Computed values

tetragonal copper dialuminide (CuAl₂) in I4/mcm, I diffusing interstitially, I kicks out Al and occupies its site en route, highest-energy saddle for three-dimensional diffusion, (4 Cu + 5 Al)-coordinated I, host Al displaced off-site; r²SCAN; Bader charge on I -0.80 e; volume of the I atom's Bader basin 27.4 Å^3
monoclinic IGZO (InGaZnO₄) in P2/m, complex formed by Al incorporated on the Zn sublattice and a missing O atom (Al_Zn–v_O), cation-ordered structure, O site coordinated by 3 In + 1 Zn (mean distance 2.12 Å), total magnetic moment 0 μB for q = +3 and 1 μB for q = +2; r²SCAN (remark: one charge is never the lowest (negative U); the pair isn't bound at some charges); generalised configuration coordinate offset ΔQ between the +3 and +2 charge states 3.40 amu^½ Å; ΔR_max between charge states +3 and +2 0.17 angstrom